Calculated properties

With EAM (force field), we obtain for Fe$_{2}$CoNi (Pmm2, #25) a lowest optical phonon at the zone centre (negative if imaginary) of 55.76 cm⁻¹. With DFT (PBE), we obtain for ZrWB$_{4}$ (P$\bar{6}$m2, #187) (in the NbWB$_{4}$ lattice) a mean distance to the nearest neighbour of 1.946 Å and a mean distance from the Zr site to its 10 nearest neighbours of 2.454 Å. With PET-OMat-S (machine-learned potential), we obtain for copper dichloride (CuCl$_{2}$) (R$\bar{3}$m, #166) (remark: doubtful: it includes the strain energy of another functional's geometry) a formation energy of -0.6 eV per atom. In the lab, CuCl2 (C2/m) shows a formation enthalpy of -218 kJ/mol (298 K). Calculations on lead zirconate titanate 50/50 (Pb$_{2}$ZrTiO$_{6}$) (P4/mmm, #123) with HSE06 hybrid DFT yield a computed smallest direct gap of 2.908 eV. Calculations on a 2D form of FeNbSe$_{4}$ with DFT (PBEsol) yield a formation energy of -0.6 eV per atom. Calculations on cubic perovskite lead metastannate (Pm$\bar{3}$m, #221) (-1% axial strain in the [001] direction) with CHGNet 0.3.0 (machine-learned potential) yield an energy relative to the unstrained cell of 0.848 meV/atom and a uniaxial stress, positive in tension of -1.931 GPa. With r2SCAN meta-GGA, we obtain for CoNi$_{4}$Si$_{10}$ (I4/m, #87) (-2% isotropic strain within the (001) plane) a strain normal to the (001) plane of 2.447 %. With PET-OMAD-S (machine-learned potential), we obtain for HfTlAlBi$_{2}$ (P$\bar{4}$m2, #115) (-0.8% isotropic strain within the (100) plane) an energy relative to the unstrained cell of 0.706 meV/atom and a mean in-plane stress, positive in tension of -0.477 GPa. With PET-OMat-S (machine-learned potential), we obtain for boron antimonide (BSb) (I4/mmm, #139) a volume of 16 Å³ per atom. Calculations on RbPt2S3 (R-3m) with MACE-MPA-0 (machine-learned potential) (remark: without LO-TO splitting) yield a highest zone-center phonon of 332 cm⁻¹. Calculations on Sr2WVO6 (Fm-3m) with PBE+U yield a formation energy of -2.8 eV per atom. With vdW-DF-cx, we obtain for Ni$_{5}$AuSn$_{2}$ (Amm2, #38) a volume of 14 Å³ per atom.